First-principles data

Calculations on the neutral V(F) defect (3-fold site) in LaBaF5 (C2/c, no. 15) (relative to the pure elements, supercell of 28 atoms) with r2SCAN+rVV10 (remark: doubtful: it includes the strain energy of another functional's geometry) yield a formation energy of 6.75 eV.
With HSE06 hybrid DFT, we obtain for the neutral V(Al) defect in Al3AgLa3Ge2 (P31m, no. 157) (relative to the pure elements, supercell of 27 atoms) (remark: doubtful: it includes the strain energy of another functional's geometry) a formation energy of 1.10 eV.
Calculations on the neutral S(Se) defect (site 2 of 9) in MoTa4SSe9 (R3m, no. 160) (relative to the pure elements, supercell of 45 atoms) with PET-OMat-S (machine-learned potential) (remark: doubtful: it includes the strain energy of another functional's geometry) yield a formation energy of -0.44 eV.
With r2SCAN meta-GGA, we obtain for the neutral V(O) defect (site 1 of 3) in Ti3WO8 (C2/m, no. 12) (relative to the pure elements, supercell of 36 atoms) a formation energy of 5.58 eV.
Calculations on the neutral V(Zr) defect (next to 3 C and 3 N) in Zr3Hf2C2N3 (Cm, no. 8) (relative to the pure elements, supercell of 30 atoms) with r2SCAN-L (remark: doubtful: it includes the strain energy of another functional's geometry) yield a formation energy of 5.01 eV.
With r2SCAN meta-GGA, we obtain for the neutral V(O) defect (site 2 of 2) in RuSr3O6 (R-3, no. 148) (relative to the pure elements, supercell of 40 atoms) a formation energy of 1.82 eV.
With r2SCAN+rVV10, we obtain for a neutral Se interstitial in In4Ga4SSe7 (P1) (32-atom cell, from the pure elements) a formation energy of 0.42 eV.
With DFT (PBEsol), we obtain for the neutral Al(Pt) defect in AlPtMo6 (P-4m2, no. 115) (relative to the pure elements, supercell of 32 atoms) a formation energy of -0.41 eV.
Calculations on a neutral Ga vacancy (site 4 of 4) in Ga2AlAsSb2 (Pm) (24-atom cell, from the pure elements) with AM05 (remark: doubtful: it includes the strain energy of another functional's geometry) yield a formation energy of 2.25 eV.
With DFT-LDA, we obtain for the neutral V(Ba) defect (site 2 of 2) in Pb2ScBa3O9 (P-3m1, no. 164) (relative to the pure elements, supercell of 30 atoms) (remark: doubtful: it includes the strain energy of another functional's geometry) a formation energy of 10.23 eV.
Calculations on the neutral V(S) defect (site 1 of 4) in Zn6CdS7 (C2, no. 5) (relative to the pure elements, supercell of 28 atoms) with DFT (PBEsol) yield a formation energy of 3.20 eV.
With WC, we obtain for the neutral V(Br) defect in KHBr2 (P6_3/mmc, no. 194) (relative to the pure elements, supercell of 32 atoms) (remark: doubtful: it includes the strain energy of another functional's geometry) a formation energy of 3.89 eV.
Calculations on the neutral V(Ge) defect (site 1 of 2) in Ir4BaGe6 (I-42m, no. 121) (relative to the pure elements, supercell of 33 atoms) with r2SCAN meta-GGA (remark: doubtful) yield a formation energy of 0.88 eV.
With HSE06 hybrid DFT, we obtain for the neutral V(Ge) defect in Ti5GeSi2 (Ama2, no. 40) (relative to the pure elements, supercell of 32 atoms) (remark: doubtful: it includes the strain energy of another functional's geometry) a formation energy of 4.31 eV.
With DFT (PBEsol), we obtain for the neutral V(N) defect (next to 2 Al, 1 In and 3 Sc) in AlInSc4N6 (Pm, no. 6) (relative to the pure elements, supercell of 24 atoms) a formation energy of 2.92 eV.
Calculations on a neutral Al vacancy in Ir7Al (Fm-3m) (32-atom cell, Al-rich) with r2SCAN meta-GGA (remark: doubtful) yield a formation energy of 3.27 eV.
Calculations on the neutral He(i) defect in AgPd7 (Fm-3m, no. 225) (Pd-rich environment, 32 atoms per supercell) with r2SCAN meta-GGA yield a formation energy of 3.61 eV.
With rev-vdW-DF2, we obtain for the neutral V(S) defect (site 2 of 5) in Cd8S5Te3 (Cm, no. 8) (relative to the pure elements, supercell of 32 atoms) (remark: doubtful: it includes the strain energy of another functional's geometry) a formation energy of 2.80 eV.
With PET-OMat-S (machine-learned potential), we obtain for the neutral Au(Cu) defect (next to 1 Au, 1 Cu and 6 Sn) in Bi2Sn2Cu3Au (P3m1, no. 156) (relative to the pure elements, supercell of 32 atoms) a formation energy of -0.36 eV.
With r2SCAN meta-GGA, we obtain for the neutral V(Y) defect (18-fold site) in Al3Ni2Y (P6/mmm, no. 191) (relative to the pure elements, supercell of 36 atoms) a formation energy of 4.35 eV.
Calculations on a neutral H interstitial in Co8Ge (I4/mmm) (27-atom cell, Co-rich) with PET-OMat-S (machine-learned potential) yield a formation energy of 0.02 eV.
Calculations on a neutral Tl-on-Na antisite (site 2 of 2) in Na2AgTlF6 (R3) (30-atom cell, from the pure elements) with HSE06 hybrid DFT yield a formation energy of 2.29 eV.
With SG4, we obtain for the neutral V(Te) defect (next to 2 In) in Ga2In2STe5 (Cm, no. 8) (relative to the pure elements, supercell of 30 atoms) (remark: doubtful: it includes the strain energy of another functional's geometry) a formation energy of 0.80 eV.
With HSE06 hybrid DFT, we obtain for the neutral V(S) defect in a sheet of TiHf2S6 (relative to the pure elements, supercell of 36 atoms) (remark: doubtful: it includes the strain energy of another functional's geometry) a formation energy of 2.36 eV.